DFT results

ordered ZnS0.6Se0.4 (R3m); PET-MAD-S 1.6 (machine-learned potential); volume: 20.8 Å3/atom
MgCdZn4O6 (Cm); GGA-PBE; volume: 13.0 Å3/atom